Formula, Case, Functional, Remark, Result
CH3C(CH2)(CH3)NH2 adsorbed on Ru(0001), -, rev-vdW-DF2, -, shortest C–Ru bond length between adsorbate and surface 2.17 Å; shortest H–Ru bond length between adsorbate and surface 1.92 Å; shortest N–Ru bond length between adsorbate and surface 2.19 Å; d(C–H) in the adsorbate 1.17 Å; longest carbon-carbon bond length in the adsorbate 1.54 Å; d(C–N) in the adsorbate 1.50 Å
reaction 2 Ni(CH2CHCH2)2(g) + 6 Al(CH3)2Cl(g) → Ni2Al3(s) + 3 Al(CH3)Cl2(g) + 21/2 C2H2(g) + 13 H2(g), -, rev-vdW-DF2, "this method missed its lab check, putting depositions too far uphill", reaction energy without zero-point or thermal corrections 24.07 eV; reaction Gibbs energy at 200 °C with all gaseous species at partial pressures of 1 bar 10.28 eV; reaction Gibbs energy at 300 °C with all gaseous species at partial pressures of 1 bar 8.01 eV; reaction Gibbs energy at 400 °C with all gaseous species at partial pressures of 1 bar 5.70 eV
"Ge- and Ti-codoped o-Hf0.5Zr0.5O2 (Pca2₁), Ge at 6.25% and Ti at 6.25% of the cation sublattice", "zero stress, one Hf14Zr14Ge2Ti2O64 special quasirandom structure (SQS)", DFT-HSE06, not checked against measurements; the polar phase is strongly distorted, theoretical VBM–CBM gap (counting any defect levels) 5.02 eV
"Al3Ti(110) surface reaction AlH3(N(CH3)3) → AlH3 + N(CH3)3 (Al termination, all species adsorbed)", -, optB88-vdW//rev-vdW-DF2, this method puts whole depositions too far uphill, "surface reaction energy ΔE, each adsorbate in its own cell -0.14 eV"